Simulation summary

La4Ti3O9S3 [P4/nmm], (001) surface, against: water / r²SCAN / ionization energy (IE) calculated with a semilocal XC functional: 6.17 eV / CBM depth below vacuum (semi-local functional): 4.89 eV